Nb3VSe8 (Imm2) by HSE06+D3(BJ) => maximum spin magnetic moment on a single atom 1.729 μB
Sc₃Te₂Se₂ (C2/m) by MACE-MPA-0 (machine-learned potential) => min. optical phonon freq. at Γ (imag. as negative) 60.66 cm⁻¹